First-principles data

Q: What does transition-state theory on r²SCAN+rVV10 give for the reaction HBpin → B(pin)* + H* (HBpin = pinacolborane) on amorphous Al2O3 with 7.2×10¹⁴ OH/cm² (in-plane cell area 1.11 nm², pressure of the gas 10 Pa) (remark: this method missed its lab check on sticking probabilities; includes a surface proton's move; one patch of a glass that a learned potential made; the slab has a lower form; with estimated vibrations)?
A: The log10 of the prefactor of the reaction from the adsorbed state in s⁻¹ (250 °C) is 12.6 and the log10 of the rate constant of the reaction from the adsorbed state in s⁻¹ (250 °C) is 4.5.

Q: What does transition-state theory on r²SCAN+rVV10 give for the reaction Ru(cymene)(chd) → Ru(cymene)* + chd* (Ru(cymene)(chd) = (1,3-cyclohexadiene)(p-cymene)ruthenium) at a full inhibitor layer of acetic acid (bound by AcOH → C2H3O2* + ½ H2; 7.6 per nm²) on bare Ru(0001) (1.57 nm² cell, gas at 10 Pa) (remark: not checked against measurements; a surface atom is drawn up, over an unknown barrier; from a constrained structure, not a true saddle; the inhibitors move aside, over an unknown barrier; with estimated vibrations)?
A: The log10 of the prefactor of the reaction from the adsorbed state in s⁻¹ (250 °C) is 12.3 and the log10 of the rate constant of the reaction from the adsorbed state in s⁻¹ (250 °C) is -54.4.

Task: estimate the transition-state theory on r²SCAN+rVV10 result for the reaction HfCp(NMe2)3 → Hf(C5H5)(NMe2)2* + NMe2* (HfCp(NMe2)3 = (cyclopentadienyl)tris(dimethylamido)hafnium) at a full inhibitor layer of bis(dimethylamino)dimethylsilane (bound by SiMe2(NMe2)2 → SiC4H12N* + C2H6N*; 1.3 per nm²) on clean W(110) surface (in-plane cell area 1.48 nm², pressure of the gas 10 Pa) (remark: not checked against measurements; an unconfirmed saddle; the inhibitors move aside, over an unknown barrier; with estimated vibrations).
Answer: log10 of the prefactor of the reaction from the adsorbed state in s⁻¹ (250 °C) 8.2 and log10 of the rate constant of the reaction from the adsorbed state in s⁻¹ (250 °C) -18.3

Q: What does transition-state theory on r²SCAN+rVV10 give for the reaction MoCl5 → MoCl4* + Cl* on amorphous SiO2 with 4.1 F per nm² (1.45 nm² cell, gas at 10 Pa) (remark: this method missed its lab check on sticking probabilities; one patch of a glass that a learned potential made; the slab has a lower form; with estimated vibrations)?
A: The log10 of the prefactor of the reaction from the adsorbed state in s⁻¹ (250 °C) is 12.0 and the log10 of the rate constant of the reaction from the adsorbed state in s⁻¹ (250 °C) is -13.8.

Q: What does transition-state theory on r²SCAN+rVV10 give for the reaction Hf(NMe2)4 → Hf(NMe2)3* + NMe2* (Hf(NMe2)4 = tetrakis(dimethylamido)hafnium) at a full inhibitor layer of 1-hexyne (bound by BuCCH → C6H9* + ½ H2; 6.1 per nm²), less one molecule per cell, on clean Cu(111) surface (in-plane cell area 1.48 nm², pressure of the gas 10 Pa) (remark: not checked against measurements; a surface atom is drawn up, over an unknown barrier; from a constrained structure, not a true saddle; its electronic state is in doubt; the inhibitors move aside, over an unknown barrier; with estimated vibrations)?
A: The log10 of the prefactor of the reaction from the adsorbed state in s⁻¹ (250 °C) is 9.9 and the log10 of the rate constant of the reaction from the adsorbed state in s⁻¹ (250 °C) is -33.1.

Task: estimate the transition-state theory on r²SCAN+rVV10 result for the reaction N-H* + Ta(NtBu)(NMe2)3 → N-Ta(NHtBu)(NMe2)3* (Ta(NtBu)(NMe2)3 = (tert-butylimido)tris(dimethylamido)tantalum) on amorphous Si3N4 surface with 4.3 NH2 nm⁻² and 4.3 NH nm⁻² (in-plane cell area 1.16 nm², pressure of the gas 10 Pa) (remark: this method missed its lab check on sticking probabilities; crowded by its periodic images; its edge-sharing tetrahedra may be unusually reactive; one patch of a glass that a learned potential made; the slab has a lower form; with estimated vibrations).
Answer: log10 of the prefactor of the reaction from the adsorbed state in s⁻¹ (250 °C) 11.2 and log10 of the rate constant of the reaction from the adsorbed state in s⁻¹ (250 °C) 5.4

Q: What does transition-state theory on r²SCAN+rVV10 give for the reaction GaMe3 → C3H8Ga* + H* (by C-H scission; GaMe3 = trimethylgallium) at a full inhibitor layer of (dimethylamino)trimethylsilane (bound by SiMe3(NMe2) → SiC5H14N* + ½ H2; 2.0 per nm²) on clean Mo(110) surface (in-plane cell area 1.54 nm², pressure of the gas 10 Pa) (remark: not checked against measurements; from a constrained structure, not a true saddle; other bonds change too; the inhibitors move aside, over an unknown barrier; the top may be a constrained point on the way into the layer; with estimated vibrations)?
A: The log10 of the prefactor of the reaction from the adsorbed state in s⁻¹ (250 °C) is 12.1 and the log10 of the rate constant of the reaction from the adsorbed state in s⁻¹ (250 °C) is 5.7.